Calculated properties

formula & space group & case & functional & result \\
\hline
Zn2TiSnO6 & R3 & +1.5% uniaxial strain along [0001] & vdW-DF2 & effective mass of electrons 1.26 m_e \\
TiWO5 & Pmn21 & -1.6% biaxial strain in the (001) plane & PBE & effective mass of electrons 0.69 m_e \\
MgZn3S3Te & #156 & - & HSE06 & calculated bandgap energy 1.36 eV \\
HfPtSi & #216 & ε_[001] = +3%, uniaxial & LAK & E_strain 7.470 meV atom⁻¹; tension-positive uniaxial stress 4.218 GPa \\
Ti3GeO8 & P3m1 & - & GFN1-xTB (tight binding) & volume per atom 21.0 Å3/atom \\
CoPtCu & #156 & -1.6% (0001) biaxial strain & LDA & magnetic moment 0.60 Bohr magnetons per atom \\
VBGe2 & #160 & - & PBE & heat of formation 0.64 eV per atom \\
HfZrTi2Si4 & #6 & - & PBE & heat of formation -0.82 eV per atom \\